Compound & Symmetry & System & Functional & Result \\
\hline
C14H4S12 & P-1 & -3% biaxial strain in the (001) plane & r2SCAN+D3(BJ) & strain energy per atom 2.483 meV per atom; average in-plane stress (σ_xx + σ_yy)/2 (tensile > 0) -0.947 GPa \\
InAl3P3Sb & Pmm2 & +2% uniaxial strain along [001], other dimensions held & DFT-PBEsol & strain energy per atom 2.994 meV per atom; σ (uniaxial, tension positive) 2.027 GPa \\